Computed values

According to PBEsol, the (100) surface of SrMg2InSn in I4mm (11.7 Å film) has a surface energy of 0.8 J/m².
At the r2SCAN level, AsBa2GaPd6(10-10) in R-3m (7.6-Å-thick slab) shows a density of states within about 0.2 eV of the Fermi level of 0.216 states/eV per atom.
According to r2SCAN, Ag3ZnAl6 in P-3m1 has a volume of 16 Å³ per atom.
According to PBEsol, Zr4CoGa in P4/mcc has a volume of 19 Å³ per atom.
At the r2SCAN level, CdHf5Si4 in P4/m (middle dopant pair) (remark: doubtful) shows an interaction energy of the pair (negative for attraction) of -0.188 eV.
At the EV93 level, Ni2Sn3 in R-3c shows a density of states within about 0.2 eV of the Fermi level of 0.475 states/eV per atom.
At the r2SCAN level, a neutral Sr vacancy in SrLaAg2Ge2 in P-3m1 (24-atom cell, from the pure elements) shows a formation energy of 4.0 eV.
According to r2SCAN, a Zr-on-vanadium substitution in B6CrV2 in P6/mmm (on 1 of 12 sublattice sites) (remark: doubtful) has a net spin moment of the cell of 9.464 μB.